DFT results

SiS$_{2}$O$_{8}$ (P2$_{1}$/c)
functional: DFT-HSE06
magnetic moment: 0.00 Bohr magnetons per atom

Sr$_{2}$BaGe$_{4}$Se (I4/mcm)
functional: r2SCAN+rVV10
magnetic moment: 0.00 Bohr magnetons per atom

TaScO$_{4}$ (Cmmm)
functional: DFT-r2SCAN
magnetic moment: 0.00 Bohr magnetons per atom

Ir$_{7}$Co$_{2}$Mn (Pm)
functional: DFT-r2SCAN
magnetic moment: 0.12 Bohr magnetons per atom

Sn$_{2}$AsTe (R3m)
functional: r2SCAN+rVV10
magnetic moment: 0.00 Bohr magnetons per atom

CsB$_{2}$C$_{12}$ (P6/m)
functional: DFT-r2SCAN
magnetic moment: 0.00 Bohr magnetons per atom

Y$_{2}$O$_{2}$Se (P$\bar{3}$m1)
functional: r2SCAN+rVV10
magnetic moment: 0.00 Bohr magnetons per atom

ZnCaSiO$_{4}$ (Pnma)
functional: HSEsol
magnetic moment: 0.00 Bohr magnetons per atom

ZnGe$_{2}$O$_{5}$ (P2$_{1}$/c)
functional: DFT-r2SCAN
magnetic moment: 0.00 Bohr magnetons per atom

Tl$_{2}$Ho$_{5}$InAs$_{8}$O$_{32}$ (Pmm2)
functional: r2SCAN+rVV10
remark: 4f moments left out
magnetic moment: 0.00 Bohr magnetons per atom

PtPd$_{2}$Nb (Pmmn)
functional: DFT-r2SCAN
magnetic moment: 0.00 Bohr magnetons per atom

Hf$_{3}$SrN$_{4}$ (R$\bar{3}$m)
functional: DFT-r2SCAN
magnetic moment: 0.00 Bohr magnetons per atom

Pb15ZnS32 (C2)
functional: DFT-HSE06
magnetic moment: 0.00 Bohr magnetons per atom

Na2Si2O5 (Pbcn)
functional: DFT-r2SCAN
magnetic moment: 0.00 Bohr magnetons per atom

Cs6MgGe8 (Pa-3)
functional: DFT-r2SCAN
magnetic moment: 0.00 Bohr magnetons per atom

La23GdCu7AuO48 (Cm)
functional: r2SCAN+U
remark: the magnetic order is undecided
magnetic moment: 0.09 Bohr magnetons per atom

SnTe$_{3}$O$_{8}$ (Ia$\bar{3}$)
functional: DFT-HSE06
magnetic moment: 0.00 Bohr magnetons per atom

wolframite-type MoNiO$_{4}$ (P2/c)
functional: r2SCAN+U
magnetic moment: 0.00 Bohr magnetons per atom

TiHfMg$_{2}$N$_{4}$ (Cm)
functional: DFT-r2SCAN
magnetic moment: 0.00 Bohr magnetons per atom

Sr11P6O2 (C2)
functional: DFT-r2SCAN
magnetic moment: 0.00 Bohr magnetons per atom

NaLiSr4BiAsTe2 (Pmmn)
functional: r2SCAN+rVV10
magnetic moment: 0.00 Bohr magnetons per atom

InHf$_{6}$N (R$\bar{3}$)
functional: DFT-r2SCAN
magnetic moment: 0.00 Bohr magnetons per atom

Y$_{7}$CaSi$_{8}$Te$_{24}$ (R3)
functional: r2SCAN+rVV10
remark: the magnetic order is undecided
magnetic moment: 0.03 Bohr magnetons per atom

Bi3CrGeVO12 (P21/m)
functional: DFT-r2SCAN
magnetic moment: 0.00 Bohr magnetons per atom

AlMoSi (C2)
functional: DFT-r2SCAN
magnetic moment: 0.00 Bohr magnetons per atom

KGeTaO5 (P21/c)
functional: DFT-r2SCAN
magnetic moment: 0.00 Bohr magnetons per atom

InMgF$_{5}$ (P$\bar{1}$)
functional: DFT-r2SCAN
magnetic moment: 0.00 Bohr magnetons per atom

La$_{4}$O$_{5}$Te (I$\bar{4}$)
functional: DFT-r2SCAN
magnetic moment: 0.00 Bohr magnetons per atom

Ti3TaSi4 (Pm)
functional: DFT-r2SCAN
magnetic moment: 0.00 Bohr magnetons per atom

Pt4AgAu (Cm)
functional: DFT-r2SCAN
remark: the magnetic order is undecided
magnetic moment: 0.09 Bohr magnetons per atom

Co$_{4}$GdCsSi$_{4}$ (P4/mmm)
functional: DFT-r2SCAN
magnetic moment: 0.00 Bohr magnetons per atom

ThCe$_{2}$PbGe$_{4}$O$_{16}$ (P1)
functional: DFT-r2SCAN
magnetic moment: 0.00 Bohr magnetons per atom